Computed values

With r2SCAN, we obtain for CoAs (space group Pnma) a maximum local magnetic moment of 0.38 μB, a μ_0M_s of 0.15 T, a magnitude of the spin polarisation P at the Fermi energy of 47 % and an E(lowest non-FM order) − E(FM) of 11.1 meV per magnetic atom.